{"formula": "(001)-oriented Co2Al3 surface", "sg": "I4/mmm", "xc": "r²SCAN", "surface energy γ [J/m^2]": 1.57}
{"formula": "CaZrV2O8", "sg": "I-4m2", "xc": "the Bethe-Salpeter equation for an X-ray absorption spectrum (on r2SCAN's bands)", "remark": "at one of O's 2 sites", "O K-edge XANES first-peak cross section (BSE) [Mb]": 2.00}
{"formula": "(211)-oriented Pr2Pt2In surface", "sg": "P4/mbm", "xc": "r²SCAN", "surface energy γ [J/m^2]": 1.02}
{"formula": "Ba3Al3N5", "sg": "C2/c", "case": "temperature: 300, mass of: Al, mass: 69.7", "xc": "Boltzmann equation in r2SCAN, with Al's mass set to 69.7", "mean fractional linewidth ⟨Γ/ω⟩ at T = 300 K from the phonon BTE (r2SCAN, one element assigned a different mass) [%]": 1.74, "coherence fraction κ_C/(κ_P + κ_C) at 300 K from r2SCAN BTE calculations with one element's mass modified [%]": 20.08, "4-phonon to total scattering rate ratio τ_4ph⁻¹/τ_tot⁻¹ for heat-carrying modes with one element's mass rescaled (phonon BTE, r2SCAN, 300 K) [%]": 8.8, "mean free path above which phonons carry half of the heat at 300 K (Boltzmann transport equation, r²SCAN, altered mass for one element) [nm]": 7.3}
{"formula": "Nb3Au2", "sg": "I4/mmm", "xc": "r²SCAN", "logarithmic average phonon frequency ω_log in r2SCAN [meV]": 15.5, "λ_L (clean limit, r2SCAN) [nm]": 56, "r2SCAN superconducting coherence length in the clean limit [nm]": 377, "r2SCAN superconducting gap anisotropy on the Fermi surface [%]": 75, "λ_ep⟨(ħω)²⟩ with the r²SCAN functional [meV²]": 173}
{"formula": "Cu4Au3Al", "sg": "Immm", "xc": "r²SCAN", "formation energy per atom [eV per atom]": -0.14}
{"formula": "BaSO4", "sg": "Pnma", "xc": "r2SCAN+rVV10", "formation energy per atom [eV per atom]": -2.52, "experimental value": "formation enthalpy = -1465 kJ/mol, or -2.531 eV/atom (barite, 298 K)"}
{"formula": "K2ZnO2", "sg": "Ibam", "case": "gap: HSE06, wavelength: 589, thickness: 500", "xc": "r²SCAN", "theoretical Kane parameter E_p for the transition across the lowest direct bandgap [eV]": 0.97}
{"formula": "Ca2PdZn2", "sg": "Immm", "xc": "r²SCAN", "net magnetization [μB per atom]": 0.00}
{"formula": "Cd2ZnS3", "sg": "Cmc2_1", "xc": "r²SCAN", "mass density [g/cm^3]": 4.60, "energy relative to competing phases [meV atom⁻¹]": 4, "cohesive energy per atom [eV per atom]": 2.93}
{"formula": "W2AlSi3", "sg": "P4mm", "xc": "GGA-PBEsol", "mean atomic volume [Å³ per atom]": 13.8}
{"formula": "Zr2TcRu", "sg": "Fm-3m", "xc": "GGA-PBEsol", "logarithmic average phonon frequency ω_log [meV]": 19.3, "product λ⟨ω²⟩ of EPC constant and mean square phonon frequency [meV²]": 80}
{"formula": "YInS3", "sg": "Pnma", "xc": "HSE06", "theoretical bandgap [eV]": 1.95}
{"formula": "Sc2In", "sg": "P6_3/mmc", "xc": "r²SCAN", "TD-DFT optical penetration depth δ_p at λ = 30.4 nm [nm]": 8.4, "TD-DFT optical penetration depth δ_p at λ = 58.4 nm [nm]": 72.2, "R(30.4 nm) from TDDFT [%]": 2.32, "R(58.4 nm) from TDDFT [%]": 0.30}
{"formula": "(001)-oriented Cu2CdSiTeSe3 surface", "sg": "Cm", "xc": "r²SCAN", "surface energy γ [J/m^2]": 0.29}
{"formula": "rock-salt BaO", "sg": "Fm-3m", "xc": "r2SCAN, at 300 K with vibrations", "equilibrium volume at 300 K (r2SCAN + phonons) [Å³ per atom]": 21.62}
{"formula": "Ge3Te4", "sg": "R-3m", "xc": "r2SCAN+rVV10", "phonon mean free path at which the normalized cumulative κ_L reaches 0.5 (BTE with r2SCAN, T = 300 K) [nm]": 10.7}
{"formula": "CaPtGe", "sg": "Pnma", "xc": "time-dependent r2SCAN", "position of the main maximum of −Im(1/ε) in TD-DFT [eV]": 16.7}
{"formula": "(103)-oriented LaMn2Ge2 surface", "sg": "I4/mmm", "xc": "r²SCAN", "surface energy γ [J/m^2]": 1.00}
{"formula": "Sc2WO6", "sg": "P321", "xc": "r²SCAN", "mean atomic volume [Å³ per atom]": 11.7}
{"formula": "Pb2MoO5", "sg": "C2/m", "xc": "r2SCAN+rVV10", "net magnetization [μB per atom]": 0.00}
{"formula": "Nd4Mg3Co2", "sg": "P2/m", "xc": "r²SCAN", "remark": "4f moments left out; the magnetic order is undecided", "highest magnetic moment on any atom [Bohr magnetons]": 1.35, "saturation magnetization [T]": 0.00, "unsigned degree of spin polarisation at E_F [%]": 0.00, "lowest energy among non-FM spin configurations, referenced to FM [meV per magnetic atom]": -1}
{"formula": "(10-13)-oriented Ge3TeSe2 surface", "sg": "P3m1", "xc": "r2SCAN+rVV10", "surface energy γ [J/m^2]": 0.36}
{"formula": "Hf3SnO8", "sg": "P2", "xc": "DD-RSH-CAM with spin-orbit coupling", "theoretical minimum direct energy gap less the fundamental gap with the dielectric-dependent range-separated hybrid DD-RSH-CAM [eV]": 0.12}
{"formula": "BaAs2P", "sg": "C2/m", "xc": "r2SCAN+rVV10", "G [GPa]": 25, "Young's modulus [GPa]": 62}
{"formula": "Sr5As2P6", "sg": "C2/m", "case": "temperature: 300", "xc": "Boltzmann equation in r2SCAN+rVV10", "r2SCAN BTE lattice thermal conductivity at 300 K, averaged over x, y and z [W/(m·K)]": 3.69, "300 K lattice thermal conductivity (LTC) in the lowest-κ direction from r2SCAN Boltzmann transport calculations [W/(m·K)]": 3.20, "ratio of maximum to minimum directional lattice thermal conductivity at 300 K from the Boltzmann transport equation with the r2SCAN functional": 1.30, "mean relative spectral width of the phonon modes at 300 K from Boltzmann transport theory at the r²SCAN level [%]": 1.37, "relative coherence contribution to the lattice thermal conductivity at 300 K (BTE, r2SCAN) [%]": 3.97}
{"formula": "CrVO4-type InVO4", "xc": "r²SCAN", "fully quasi-harmonic mean linear thermal expansivity at T = 300 K computed with r2SCAN [ppm/K]": 4.8, "absolute ratio of negative- to positive-Grüneisen mode contributions to thermal expansion at 300 K, calculated with r²SCAN [%]": 9}
{"formula": "LaY3Sc4O12", "sg": "Pm", "xc": "r²SCAN", "mean atomic volume [Å³ per atom]": 12.5}
{"formula": "ScAlCO", "sg": "P6_3mc", "xc": "a model fitted to full electron-phonon transport (PBEsol, on bands fitted to HSE06's)", "maximum p-type power factor (direction-averaged, from a model fitted to full matrix elements) [μW/(cm K²)]": 13}
{"formula": "(111)-oriented Pd4Cu3 surface", "sg": "C2/m", "xc": "r²SCAN", "vacuum work function [eV]": 4.91}
{"formula": "MgMo2O4", "sg": "Fd-3m", "xc": "r2SCAN, with a core hole", "mean O 1s core-level binding energy from core-hole calculations [eV]": 530.92, "site-to-site spread in O 1s binding energy (max − min) [eV]": 0.00}
{"formula": "Bi2TiO5", "sg": "Cmc2_1", "xc": "HSE06", "static k value": 32.9}